DFT results

antimony trisulfide (Sb₂S₃) (C2/m, monoclinic), -3% uniaxial strain along [100] | PBE+D3(BJ) | maximum first-shell bond length around sulfur 2.663 angstrom | mean transverse strain ε_trans 1.156 %
MgZnO₂ (P4/mmm, tetragonal), -1.5% uniaxial strain along [110] | DFT (PBEsol) | εs 16.1
B1 cerium antimonide, -2% biaxial strain in the (001) plane | SevenNet-0 (machine-learned potential) | cell volume per atom 31.3 Å³/atom
rutile tungsten dioxide | DFT (PBE) | formation energy from the elements -1.85 eV atom⁻¹; vs observed: WO2 (P21/c): formation enthalpy = -590 kJ/mol, or -2.04 eV/atom (298 K)
ZnSnN2 (R3m) | rev-vdW-DF2 (remark: without LO-TO splitting) | highest optical phonon frequency at Γ 573 cm-1
Cs₂PNO₆ (Pm, monoclinic), -2% biaxial strain in the (100) plane | DFT (PBEsol) | cell volume per atom 22.0 Å³/atom
NaBrF₂ (R-3m, rhombohedral) | MS2 (remark: doubtful: it includes the strain energy of another functional's geometry) | formation energy from the elements -1.54 eV atom⁻¹
Fe₃PtNi₄ (P4/mmm, tetragonal) | MACE-MPA-0 (machine-learned potential) | C44 121.5 GPa | νH 0.309 | longitudinal acoustic velocity (polycrystalline average) 5.562 km s⁻¹ | transverse elastic wave velocity in the polycrystal 2.925 km s⁻¹ | θD from the mean sound velocity 425.7 K
rutile germanium dioxide, -1% biaxial strain in the (001) plane | CHGNet 0.3.0 (machine-learned potential) | E(ε) − E(0) 2.057 meV per atom | mean biaxial stress (tension positive) -3.463 GPa
Si₂GeO₆ (C222, orthorhombic), -1% biaxial strain in the (100) plane | DFT (PBEsol) | lattice parameter a 5.194 angstrom | unit cell dimension b 8.954 angstrom | c 5.610 angstrom | density 2.861 g/cm³ | average distance from each atom to its closest neighbor 1.628 angstrom | distance from germanium to the closest atom in its first coordination shell 1.730 angstrom
GeSi₃O₈ (Immm, orthorhombic), at 4 GPa | rigid-ion Morse (force field) | cell volume per atom 8.5 Å³/atom
rock-salt zirconium carbide | DFT (PBE) | density of states within about 0.2 eV of the Fermi energy 0.154 states/eV per atom | mean Fermi velocity ⟨vF⟩ 5.605 10⁵ m/s | modulus of rigidity (Hill average) 163.5 GPa | Young's modulus E in the Hill approximation 394.1 GPa | C11 462.3 GPa | C12 103.3 GPa; vs observed: shear modulus = 172 GPa (single crystal, 298 K, carbon-deficient, C/Zr 0.89-0.94), Young's modulus = 407 GPa (single crystal), C11 = 472 GPa (cubic, single crystal, 298 K), C12 = 98.7 GPa (cubic, single crystal, 298 K)
barium manganese arsenide (BaMn₂As₂) (I4/mmm, tetragonal), +3% biaxial strain in the (110) plane | DFT (PBEsol) | cell volume per atom 21.8 Å³/atom
Li₅NCl₂ (R-3m, rhombohedral), -0.75% uniaxial strain along [1-100] | r2SCAN meta-GGA | cell volume per atom 13.5 Å³/atom
Ba₂ZrTiO₆ (P4mm, tetragonal) | WC (remark: doubtful: it includes the strain energy of another functional's geometry) | formation energy from the elements -3.50 eV atom⁻¹
InGa₃Se₂S₂ (P3m1, trigonal), at 3 GPa | PBE+D3(BJ) | orientationally averaged effective hole mass (harmonic average) 0.268 m0